## α-TiCl3 in R-3, Cd substituting for Ti, 25% Cd
PBE+D3(BJ) results
lattice parameter a: 6.176 angstrom
unit cell dimension c: 17.46 angstrom
mean dopant-site bond length (CN = 6): 2.604 angstrom
atomic volume change ΔΩ/Ω0: 6.626 %

## ordered In₀.₄Ga₀.₄Al₀.₂Sb in R3m, no. 160
DFT-r2SCAN results
calculated VBM–CBM gap: 0.00 eV